Q: What does GGA-PBE give for the dinickel germanide (010) surface (Pnma) (7.7 Å thick film)?
A: The surface energy is 1.5 J m-2.

Task: estimate the GGA-PBE result for GeHf$_{3}$Sn$_{2}$N$_{8}$ (Pm).
Answer: mean atomic volume 16 A^3/atom

Q: What does GGA-PBE give for Se substituting for P in Al3PAsSb (P3m1) (1 in 4)?
A: The calculated energy gap between occupied and unoccupied states is 0.000 eV.

Task: estimate the PET-OMat-S (machine-learned potential) result for a substitutional Ti impurity at the Hf site (Ti$_{Hf}$) in HfTaNbC$_{3}$ (P-3m1) (on 1 of 6 sublattice sites).
Answer: ΔE$_{sub}$ 0.4 eV

Task: estimate the rev-vdW-DF2 result for a freestanding sheet of PtTe (R-3m) (3 monolayers).
Answer: work function Φ 4.8 eV

Q: What does LDA give for the pyrite-type palladium diselenide (001) surface (15.8 Å thick film) (remark: doubtful: it includes the strain energy of another functional's geometry)?
A: The surface energy is 0.5 J m-2.

Task: estimate the PBE+D3(BJ) result for the (010) surface of Si2N2O (Cmc21) (11.0 Å film) (remark: doubtful: it includes the strain energy of another functional's geometry).
Answer: surface energy 2.3 J m-2

Task: estimate the LDA result for the (100) surface of Zn5S3Se2 (C2) (17.3 Å film).
Answer: calculated lowest direct band-gap energy E$_{dir}$ 1.207 eV

Q: What does PBE+D3(BJ) give for a freestanding sheet of WMo$_{2}$S$_{3}$Se$_{3}$ (Cm) (2 monolayers)?
A: The calculated E$_{g}$ is 0.8 eV.

Task: estimate the PBE+D3(BJ) result for a substitutional I impurity at the S site (I$_{S}$) in demicheleite-(Br) (bismuth thiobromide) (Pnma) (on 1 of 8 sublattice sites).
Answer: length of lattice vector a 8.149 Å, lattice constant b 4.125 Å, c lattice constant 9.971 Å, mean dopant–neighbour distance over the 3 closest atoms 3.094 Å and volumetric strain based on volume per atom 4.167 %

Task: estimate the PBE+D3(BJ) result for a substitutional In impurity at the Mo site (In$_{Mo}$) (site 3 of 4) in ordered MoS$_{1.25}$Se$_{0.75}$ (P3m1) (on 1 of 12 sublattice sites).
Answer: ΔE$_{sub}$ 4.6 eV

Task: estimate the HSE result for a substitutional Ga impurity at the Zn site (Ga$_{Zn}$) (site 2 of 2) in Zn$_{3}$P$_{2}$S$_{8}$ (P-4n2) (on 1 of 6 sublattice sites) (remark: doubtful).
Answer: total spin magnetic moment of the cell 0.500 Bohr magnetons and largest on-site spin moment 0.166 Bohr magnetons

Task: estimate the LDA result for a neutral interstitial Cu atom (Cu$_{i}$) in ordered Ge$_{0.25}$Si$_{0.75}$O$_{2}$ (C2) (24-atom simulation cell, with respect to the elemental phases) (remark: doubtful: it includes the strain energy of another functional's geometry).
Answer: defect formation enthalpy ΔH$_{f}$ 2.7 eV

Q: What does GGA-PBEsol give for MoAsP (Cm)?
A: The D(E) averaged from about 0.4 eV below to about 0.4 eV above E$_{F}$ is 0.326 states/eV per atom and the ΔE$_{mix}$ vs. C2/m MoP$_{2}$ and C2/m MoAs$_{2}$ is 24.32 meV atom⁻¹.

Task: estimate the r²SCAN result for a (101) film of BaMn2P2 (about 11 Å thick) (remark: doubtful).
Answer: work function Φ 3.8 eV

Q: What does GGA-PBEsol give for a neutral vacancy on the Pb sublattice (V$_{Pb}$) (next to 6 Te) in Pb$_{3}$MgSe$_{2}$Te$_{2}$ (R-3m) (32-atom simulation cell, with respect to the elemental phases)?
A: The defect formation enthalpy ΔH$_{f}$ is 1.8 eV.